* one In atom filling a single Si vacancy 3.4 Å beneath the Si/Ti-terminated (210) facet of TiSi, axes labelled so that b < c < a: rev-vdW-DF2 (remark: this method missed its lab check on pure metals) energy change on replacing one silicon atom with indium drawn from gaseous InH<sub>3</sub> less 3/2 H<sub>2</sub>, the removed atom going to solid silicon 0.30 eV, segregation energy E<sub>seg</sub> with respect to the same type of site at a depth of 5.0 Å (negative if this site is favoured) 0.14 eV
* CH<sub>3</sub>CH(CH<sub>3</sub>)N(ads) → CH<sub>3</sub>C(CH<sub>3</sub>)N(ads) + H(ads) on Al-terminated Ni<sub>2</sub>Al<sub>3</sub>(10-11): harmonic transition-state theory on r2SCAN+rVV10//rev-vdW-DF2 (remark: the same calculation in rev-vdW-DF2 missed its lab check on barriers) log10(k<sub>f</sub>/s⁻¹) at 200 °C 6.4, log10(k<sub>f</sub>/s⁻¹) at 300 °C 7.5, log10(k<sub>f</sub>/s⁻¹) at 400 °C 8.4, log10 of the reverse reaction rate per site in s⁻¹ at unit coverages and 300 °C 7.3
* H<sub>3</sub>PO<sub>4</sub>-promoted aqueous-phase hydrolysis of the Si-O linkage in the Si(OH)<sub>3</sub>-OSiH<sub>3</sub> cluster representing SiO<sub>2</sub>, with 3 extra explicit water molecules and 1 M etchant, via an associative route: ωB97M-V/SMD//B3LYP-D4 (remark: this method missed its lab check) ΔE‡_elec(gas) contribution to ΔG‡ (25 °C) -44.5 kJ/mol, continuum solvation contribution to the Gibbs energy of activation at 25 °C 52.0 kJ/mol, ZPE correction to the activation free energy at 25 °C 12.8 kJ/mol
* HfO2 in Pca21, Mg on Hf's site next to Sc on Hf's site, charge 0, spin 1/2, about C1 symmetry, nucleus: O with 2 Hf at 2.12 to 2.16 Å and 1 Mg at 2.43 Å, with the most spin: HSE06 (remark: a lower, rearranged state exists; the electron may be partly the host's own) N<sub>p</sub>↑ − N<sub>p</sub>↓ in the atom's PAW sphere 0.650 electrons